DFT results

Q: What does PET-OMat-S (machine-learned potential) give for CoMgCr4O8 [F-43m] (remark: not the ground state)?
A: The volume is 10.9 Å³/atom.

Q: What does BLYP give for Cd3ZnN [Pm-3m]?
A: The volume is 20.2 Å³/atom.

Task: estimate the SevenNet-l3i5+D3(BJ) (machine-learned potential) result for ordered Ba<sub>0.5</sub>Sr<sub>0.5</sub>Zr<sub>0.5</sub>Hf<sub>0.5</sub>O<sub>3</sub> [Pmmm, No. 47] (at 5 GPa).
Answer: volume 14.1 Å³/atom

Q: What does PET-OMat-S (machine-learned potential) give for LaLuAl2O6 [I-42m] (-0.75% biaxial strain in the (001) plane)?
A: The volume is 10.5 Å³/atom.

Q: What does PBEsol give for Au2ZnGeS4 [I-42m]?
A: The volume is 20.7 Å³/atom.

Task: estimate the rev-vdW-DF2 result for Hf<sub>2</sub>Sn<sub>2</sub>PtTe<sub>10</sub> [P3m1, No. 156].
Answer: volume 30.2 Å³/atom

Task: estimate the PBE result for Ba<sub>2</sub>OBr<sub>2</sub> [Cmmm, No. 65].
Answer: volume 32.0 Å³/atom

Q: What does PET-OMat-S (machine-learned potential) give for ordered TiNiGe<sub>0.5</sub>Si<sub>1.5</sub> [Pm, No. 6] (+3% biaxial strain in the (001) plane)?
A: The volume is 14.5 Å³/atom.